DFT results

We ran PBEsol on GaInAl2O6 (P-3m1) and found that its zero-frequency electronic refractive index (directional average) is 1.984 and its signed birefringence (n_ε − n_ω) is -0.072. When CsRb3S2 (P-4m2, #115) is calculated with PBEsol, the zero-frequency electronic refractive index (directional average) is 1.835. When ScAl5N6 (P-4m2) is calculated with PBEsol, the zero-frequency electronic refractive index (directional average) is 2.263 and the signed birefringence (n_ε − n_ω) is 0.010. When ZrSn2O6 (P-31m, #162) is calculated with PBEsol, the zero-frequency electronic refractive index (directional average) is 2.180 and the signed birefringence (n_ε − n_ω) is -0.050. We ran PBEsol on BaSrTe2 (P4/mmm, #123) and found that its zero-frequency electronic refractive index (directional average) is 2.505. When CdAl2Te4 (P-42m) is calculated with PBEsol, the zero-frequency electronic refractive index (directional average) is 2.911. We ran PBEsol on InAsS4 (I-4) and found that its zero-frequency electronic refractive index (directional average) is 2.510 and its signed birefringence (n_ε − n_ω) is 0.090. We ran PBEsol on InAlO3 (R32, #155) and found that its zero-frequency electronic refractive index (directional average) is 2.044 and its signed birefringence (n_ε − n_ω) is -0.077.